DFT results

Task: estimate the RPBE-D3//r2SCAN+rVV10 result for Me2O adsorbed on hydroxylated α-Al2O3(0001), with 15.3 bridging OH per nm² (associative (non-dissociative) adsorption at 0.73 nm⁻²) (remark: not checked against measurements).
Answer: adsorption energy (negative if bound) -0.50 eV

Q: What does r2SCAN+rVV10 give for SiF4/anatase-TiO2(101), clean surface (associative (non-dissociative) adsorption at 0.86 nm⁻²) (remark: not checked against measurements; at best metastable, as a reacted form is lower in r2SCAN+rVV10)?
A: The adsorption energy (negative if bound) is -0.81 eV.

Task: estimate the r2SCAN+rVV10 result for CF4 on hydroxylated monoclinic ZrO2(-111) with 4.5 bridging OH per nm² (associative (non-dissociative) adsorption at 0.75 nm⁻²) (remark: not checked against measurements).
Answer: adsorption energy (negative if bound) -0.38 eV

Q: What does rev-vdW-DF2//r2SCAN+rVV10 give for H2O on OCH3-functionalized α-cristobalite SiO2(101) (4.9 OCH3 per nm²) (associative (non-dissociative) adsorption at 0.61 nm⁻²) (remark: not checked against measurements; at best metastable, as a reacted form is lower in r2SCAN+rVV10)?
A: The adsorption energy (negative if bound) is -0.38 eV.

Q: What does RPBE//rev-vdW-DF2 give for C2H2 on Zn/Rh(111) at an Zn precoverage of 15.9 atoms/nm² (surface cell area 1.01 nm²) (remark: the same calculation in rev-vdW-DF2 missed its lab check on clean surfaces)?
A: The adsorption energy (negative if bound) is 0.04 eV and the change in adsorption energy from the clean surface (positive if weaker) is 2.14 eV.

Task: estimate the optB88-vdW//rev-vdW-DF2 result for cyclo[CH2CH2CH2CHCH]* on Al/Rh-terminated RhAl(110) (remark: the same calculation in rev-vdW-DF2 missed its lab check).
Answer: adsorption energy (negative if bound) -1.14 eV and formation energy (against CH4(g) and H2(g)) 3.66 eV

Task: estimate the ωB97M-V//r2SCAN+rVV10 result for CO adsorbed on the hydroxylated (10-10) surface of wurtzite ZnO carrying 3.0 terminal OH, 3.0 bridging OH and 3.0 H2O per nm² (associative (non-dissociative) adsorption at 0.75 nm⁻²) (remark: not checked against measurements; at best metastable, as a reacted form is lower in r2SCAN+rVV10).
Answer: adsorption energy (negative if bound) -0.21 eV

Task: estimate the r2SCAN+rVV10//rev-vdW-DF2 result for BCl3 adsorbed on Mo(321) (remark: the same calculation in rev-vdW-DF2 missed its lab check; some starts fell apart, so it may be short-lived).
Answer: adsorption energy (negative if bound) -2.66 eV and formation energy (against HCl(g), BH3(g) and H2(g)) -5.07 eV

Q: What does r2SCAN+rVV10 give for TiCl4 adsorbed on bare zinc-blende ZnS(110) (associative (non-dissociative) adsorption at 0.82 nm⁻²) (remark: this method missed its lab check)?
A: The adsorption energy (negative if bound) is -0.83 eV.

Q: What does r2SCAN+rVV10 give for the MoOCl4/Cu2O(111) adsorption system with a bare substrate (associative (non-dissociative) adsorption at 0.81 nm⁻²) (remark: not checked against measurements; partly dissociated, with a bond stretched by over 18%; the gap nearly closes, so it's sensitive to the cell and method; distant slab atoms move, so it may depend on the cell's size; the surface is metastable, as it has a lower form; at best metastable, as a reacted form is lower in r2SCAN+rVV10)?
A: The adsorption energy (negative if bound) is -3.73 eV.

Q: What does ωB97M-V//r2SCAN+rVV10 give for adsorbed atomic nitrogen on the pristine α-MoO3(010) surface (surface coverage 0.77 /nm²) (remark: not checked against measurements; at best metastable, as a reacted form is lower in r2SCAN+rVV10; a bond of the surface opens)?
A: The adsorption energy (negative if bound) is -1.94 eV and the adsorption energy (against half a free N2 molecule) is 3.07 eV.

Task: estimate the rev-vdW-DF2 result for hexane adsorbed on bare Cu(111) (associative (non-dissociative) adsorption at 0.67 nm⁻²) (remark: the same calculation in r2SCAN+rVV10 missed its lab check).
Answer: adsorption energy (negative if bound) -0.59 eV

Q: What does RPBE give for AsH3 adsorbed on bare CoSi2(111), ending in a Si-Co-Si trilayer (coverage 0.91 per nm², intact) (remark: not checked against measurements)?
A: The adsorption energy (negative if bound) is -0.52 eV.

Task: estimate the RPA+rSE@PBEsol//r2SCAN+rVV10 result for H2O adsorbed on bare diamond(100), with symmetric dimers (2×1) (coverage 0.99 per nm², intact) (remark: this method missed its lab check; at best metastable, as a reacted form is lower in r2SCAN+rVV10).
Answer: adsorption energy (negative if bound) -0.24 eV

Q: What does HSE06-D3//r2SCAN+rVV10 give for Hf(NEtMe)4 adsorbed on Si(100)-(2×1), with one Cl on each dimer atom (coverage 0.42 per nm², intact) (remark: not checked against measurements; the gap nearly closes, so it's sensitive to the cell and method)?
A: The adsorption energy (negative if bound) is -0.73 eV.

Task: estimate the HSE06-D3//r2SCAN+rVV10 result for Br2 adsorbed on hydroxylated monoclinic HfO2(-111), with 2.3 terminal OH and 2.3 bridging OH per nm² (coverage 0.76 per nm², intact) (remark: not checked against measurements).
Answer: adsorption energy (negative if bound) -0.92 eV

Task: estimate the rev-vdW-DF2 result for PtF5* on Pt(111) (remark: this method missed its lab check).
Answer: adsorption energy (negative if bound) -3.57 eV and formation energy (against Pt(s), HF(g) and H2(g)) 4.29 eV

Q: What does optB88-vdW//rev-vdW-DF2 give for SiCl3I on the Si/Ti-terminated C54 TiSi2(131) surface (a < b < c setting) (remark: the same calculation in rev-vdW-DF2 missed its lab check; an adsorbate has partly split; some starts fell apart, so it may be short-lived)?
A: The adsorption energy (negative if bound) is -2.38 eV and the formation energy (against HCl(g), SiH4(g), HI(g) and H2(g)) is -5.47 eV.

Q: What does RPA@PBEsol//r2SCAN+rVV10 give for trimethylaluminum (TMA) adsorbed on clean GaAs(110) (associative (non-dissociative) adsorption at 0.74 nm⁻²) (remark: not checked against measurements; counts from the monomer, though the vapour can be largely dimers)?
A: The adsorption energy (negative if bound) is -0.97 eV.

Q: What does rev-vdW-DF2 give for cyclo[C(CCH2)CHCHCHCH]* on Al/Ir-terminated IrAl(110) (remark: this method missed its lab check)?
A: The adsorption energy (negative if bound) is -3.07 eV and the formation energy (against CH4(g) and H2(g)) is 7.11 eV.

Task: estimate the optB88-vdW//rev-vdW-DF2 result for CH3F adsorbate on NiSi2(111), Si-terminated (remark: the same calculation in rev-vdW-DF2 missed its lab check).
Answer: adsorption energy (negative if bound) -0.21 eV and formation energy (against CH4(g), HF(g) and H2(g)) 0.86 eV

Q: What does rev-vdW-DF2 give for CH2CCH2* on Ru(10-11) (remark: this method missed its lab check)?
A: The adsorption energy (negative if bound) is -2.92 eV and the formation energy (against CH4(g) and H2(g)) is 1.78 eV.

Task: estimate the r2SCAN+rVV10 result for WF6 on bare C-type (bixbyite) In2O3(111) (associative (non-dissociative) adsorption at 0.56 nm⁻²) (remark: not checked against measurements; at best metastable, as a reacted form is lower in r2SCAN+rVV10).
Answer: adsorption energy (negative if bound) -2.04 eV

Task: estimate the HSE06-D3//r2SCAN+rVV10 result for O3 on a Si0.5Ge0.5(100) slab with Si-bound OH and Ge-bound H on each dimer, on alternating sides of the row (associative (non-dissociative) adsorption at 0.82 nm⁻²) (remark: not checked against measurements; the gap nearly closes, so it's sensitive to the cell and method; one random arrangement of the alloy; at best metastable, as a reacted form is lower in r2SCAN+rVV10; a bond of the surface opens).
Answer: adsorption energy (negative if bound) -1.00 eV